Computed values

At the LAK on r2SCAN geometries level, an O atom (of a hydroxyl; neighbours Zn at 1.99 Å (which has 4 O), Zn at 2.00 Å (4 O), In at 2.32 Å (4 O); H at 0.972 Å; 0.97 Å from the defect) at interstitial H (charge -1; as a hydroxyl; nearest metals Zn at 2.3 Å, Zn at 2.5 Å, Zn at 2.6 Å, In at 2.7 Å and Ga at 3.3 Å) in InGaZnO4 in the amorphous state (remark: such values missed their lab check; a learned potential made the glass; it may ionize in a larger cell; metals trap two of the electrons, and in HSE06 such forms are almost never as stable as charge +1) shows a ¹⁷O NMR quadrupolar coupling parameter C_Q of -6.61 MHz and a ηQ of 0.47.